DFT results

Formula, Symmetry, System, Functional, Remark, Result, experiment
intermetallic Mo₄Ag, "I4/m, #87", -, PBEsol, -, bulk modulus 235 GPa, -
CH₄N₂Se, "P4/nmm, #129", -, GW (G0W0@r²SCAN), -, calculated band gap 6.45 eV, -
bismuth-IV, -, -2% strain applied along the [010] axis, HSE06, -, "density of states within about 0.2 eV of the Fermi level 0.480 states/eV per atom; uniaxial stress, positive in tension -0.792 GPa", -
Al₄BGaP₆, "Cm, #8", -, LDA, doubtful: it includes the strain energy of another functional's geometry, formation energy -0.42 eV per atom, -
AgBi₂FS₃, "P2₁/m, #11", -, PET-MAD-S 1.6 (machine-learned potential), -, volume 22.0 Å³ per atom, -
potassium lithium hafnium selenide (K₂Li₂HfSe₄), "C2/m, #12", -, rev-vdW-DF2, doubtful, electron effective mass 0.45 electron masses, -
Ni3Ti-type Pt₃Ti, -, -, HSE06, -, density of states within about 0.4 eV of the Fermi level 0.237 states/eV per atom, -
cadmium tin antimonide (CdSnSb₂), "Amm2, #38", -, PBEsol, -, volume 34.4 Å³ per atom, -
BiCsSSe, "R3m, #160", "biaxial ε_∥ = +0.8%, (0001) plane", HSE06, -, strain normal to the (0001) plane -0.564 %, -
intermetallic TaCo₇, "Fm3̄m, #225", -, r2SCAN, -, density 10.68 g/cm³; mean distance to the nearest neighbour 2.536 Å; lattice constant a 7.172 Å; mean distance from the Co site to its 12 nearest neighbours 2.536 Å, -
ZrPd8, I4/mmm, -, GFN1-xTB (tight binding), -, volume 16.6 Å³ per atom, -
aluminium sulfide (Al₂S₃), "I4₁md, #109", -, r2SCAN, -, calculated smallest direct gap 3.695 eV, Al2S3 (P61): band gap = 4.1 eV
Cu4Zn2SiGeS8, C2, +1% uniaxial strain along [010], MACE-MPA-0 (machine-learned potential), -, "energy relative to the unstrained cell 0.298 meV/atom; uniaxial stress, positive in tension 0.513 GPa", -
intermetallic MnFe₅Ni₂, "P4₂/mmc, #131", -, WC, doubtful: it includes the strain energy of another functional's geometry, energy relative to the I4/mmm order 9.345 meV/atom, -
copper indium tin oxide (CuInSn₂O₆), "R3, #146", -4.5% strain applied along the [0001] axis, PBEsol, -, volume 12.0 Å³ per atom, -
Mg4La2AuAg, Amm2, +1.2% biaxial strain in the (010) plane, r2SCAN, -, longest distance from Ag to its first shell of neighbours 3.260 Å; strain normal to the (010) plane -1.493 %, -